Simulation summary

- product complex of the gas-phase ligand exchange Mo(CH2CHCH2)Cp(CO)2 + SiH2Cl2 → MoCpCl(CO)2 + SiH2ClCH2CHCH2, spin-zero state: ωB97X-D3(BJ) molar entropy at 298 K and 1 bar referenced to the isolated reactants -169.7 J/(mol K), Hirshfeld fragment charge (first reactant) 0.27 e
- InGaZnO4 (P2/m), antisite zinc on the indium sublattice (Zn_{In}), Ga and Zn ordered in rows, charge +1, spin 1, on the In site with 6 O at a mean 2.19 Å, about Cs symmetry, nucleus: Zn with 4 O at 1.95 to 2.06 Å, 2.06 Å from the atom with the most spin, mean of 2 alike: HSE06 (remark: the isotropic part lacks core polarization) ⁶⁷Zn HFC tensor eigenvalue of least magnitude -12.8 MHz, intermediate-magnitude principal value of the ⁶⁷Zn hyperfine tensor -20.0 MHz, largest-magnitude principal value of the ⁶⁷Zn hyperfine tensor -21.4 MHz
- singly charged C5H8NO4 anion in the aqueous phase, singlet, protonated at amine N; ligand, in any protonation state: L-glutamate: B3LYP-D4/C-PCM with no outer waters N–H bond length for the most positively charged H 1.025 Å, ZPE correction 366.1 kJ/mol
- atomic I adsorbed on Si-terminated hexagonal MoSi2(10-11): optB88-vdW//rev-vdW-DF2 (remark: the same calculation in rev-vdW-DF2 missed its lab check on binding energies; the surface itself rearranges) free energy of adsorption with harmonic vibrational contributions at 200 °C and 10 Pa -1.65 eV, free energy of adsorption with harmonic vibrational contributions at 300 °C and 10 Pa -1.45 eV, free energy of adsorption with harmonic vibrational contributions at 400 °C and 10 Pa -1.24 eV
- bare (110) face of tungsten, reaction Mo(CO)6 → Mo(CO)5* + CO* at a full inhibitor layer of hexanethiol (bound by HexSH → C6H13S* + ½ H2; 6.1 per nm²), less one molecule per cell,, 10 Pa gas pressure, 1.48 nm² cell: transition-state theory on r2SCAN+rVV10 (remark: not checked against measurements; a lower path may exist; from a constrained structure, not a true saddle; the reference layer relaxed to a lower form; the top may be a constrained point on the way into the layer; with estimated vibrations) log10 of the net rate per site in s⁻¹ at 150 °C, for this reaction in the absence of competing ones -31.7, log10 of the net rate per site in s⁻¹ at 250 °C, for this reaction in the absence of competing ones -26.1, log10 of the net rate per site in s⁻¹ at 350 °C, for this reaction in the absence of competing ones -22.2
- amorphous Ga-Zn oxide (Ga:Zn = 2:1), metal with a share of the trapped electrons at an O vacancy (charge 0): HSE06 on r2SCAN geometries (remark: such values missed their lab check; a learned potential made the glass; some sites include a lasting rearrangement of the glass) absolute ⁷¹Ga C_Q (mean of 11 sites where that metal is Ga) 20.7 MHz, ⁷¹Ga QCC magnitude (C_Q), min. of 11 sites where the metal is Ga 10.8 MHz, ⁷¹Ga nuclear quadrupole coupling constant C_Q (largest absolute value, 11 sites with Ga in that position) 30.9 MHz, 1σ spread in the absolute ⁷¹Ga quadrupole coupling constant C_Q across 11 sites where the atom is Ga 5.8 MHz, size of the quadrupole coupling C_Q of ⁷¹Ga (mean over the 8 sites where it's bonded to 3 O) 22.7 MHz, size of the quadrupole coupling C_Q of ⁷¹Ga (mean over the 3 sites where it's bonded to 4 O) 15.3 MHz
- bare TiN(100) versus amorphous SiO2 with 4.1 OH per nm², initial uptake of tricarbonyl(trimethylenemethane)ruthenium after the inhibitor hexanethiol (100 Pa; a full layer wherever it stays), precursor partial pressure 10 Pa: transition-state theory on r2SCAN+rVV10 (no better than guessing on published processes) (remark: this method missed its lab check on sticking probabilities; first steps on ideal surfaces, not a film's selectivity; one patch of a glass that a learned potential made; the reference surface relaxed to a lower form; the slab has a lower form; this approach missed its lab check on selectivity; uptake on TiN(100) may be too low) log₁₀ of the uptake-rate ratio of TiN(100) to SiO2 at 150 °C -76.1
- NiPd2Te2 (Ibam), r²SCAN geometry, c < a < b setting: r2SCAN+SOC product of bulk resistivity and electron mean free path for current along a, with constant mean free path 18.8 ×10⁻¹⁶ Ω m², product of bulk resistivity and electron mean free path for current along b, with constant mean free path 17.6 ×10⁻¹⁶ Ω m², ρλ along the c axis at constant λ 19.7 ×10⁻¹⁶ Ω m², resistivity scaling figure of merit ρλ (constant-λ approximation, from orientation-averaged σ) 18.7 ×10⁻¹⁶ Ω m²
- gaseous Bi(SH)3: PBE0-D3(BJ) molecular dipole moment 2.86 D, HOMO level -7.17 eV, calculated frontier orbital energy gap 5.47 eV, E_ZPVE 70.8 kJ/mol, standard molar entropy at 298 K 401 J/(mol K), strongest infrared absorption peak, harmonic wavenumber 307 1/cm
- gas-phase EI fragmentation N2F4 + e⁻ → [NF2]⁺ + NF2 + 2e⁻, parent molecule: tetrafluorohydrazine: ωB97M-V//ωB97X-D3(BJ) minimum energy thermochemically required for the reaction at 0 K 12.35 eV
- zinc and silicon co-doped GaN, rocksalt phase, at 12.5% and 12.5% of the cation sites, respectively, cell and ions relaxed to zero stress, single Ga36Zn6Si6N48 SQS cell: LDA (remark: not checked against measurements) cell length a 4.163 Å
- polar o-phase (Pca21) HfO2 (100) film with 6 layers of metal ions and vacuum on both sides, P ∥ c, 3 H2O(ads) per face, 25 Å² cell: HSE06 on r2SCAN+rVV10 geometries (remark: not checked against measurements; some molecules are loosely bound and turn easily; sensitive to the arrangement of H; the k-mesh can miss a band edge) IP (surface with the higher vacuum level) 7.34 eV, IP (surface with the lower vacuum level) 7.31 eV, electron affinity χ on the side with the higher vacuum level 1.08 eV, electron affinity of the surface with the lower vacuum level 1.05 eV, calculated band gap (counting any surface states) 6.26 eV